Calculated properties

Crystal; Symmetry; Theory; Result
CuAu-ordered Ga2SbAs; P-4m2; r2SCAN+rVV10; "Ga-projected ⟨ω_ph⟩ 169 1/cm; Sb-projected ⟨ω_ph⟩ 138 1/cm; As-projected ⟨ω_ph⟩ 176 1/cm"
KLiHfCl6; P-31c, trigonal; r2SCAN+rVV10; "K-projected ⟨ω_ph⟩ 114 1/cm; Li-projected ⟨ω_ph⟩ 242 1/cm; Hf-projected ⟨ω_ph⟩ 119 1/cm; Cl-projected ⟨ω_ph⟩ 165 1/cm"
La2NHTe; I-4m2, tetragonal; r2SCAN; "La-projected ⟨ω_ph⟩ 122 1/cm; N-projected ⟨ω_ph⟩ 376 1/cm; H-projected ⟨ω_ph⟩ 961 1/cm; Te-projected ⟨ω_ph⟩ 87 1/cm"
Sr2FePtO6; P21/c, monoclinic; r2SCAN+U; "average phonon frequency ⟨ω⟩ 298 1/cm; θ_D (from mean phonon frequency) 571 K; width of the widest forbidden frequency range between phonon bands 131 1/cm; zero-point vibrational energy 55.3 meV per atom; mass-specific isochoric heat capacity at 298 K 0.392 J g⁻¹ K⁻¹"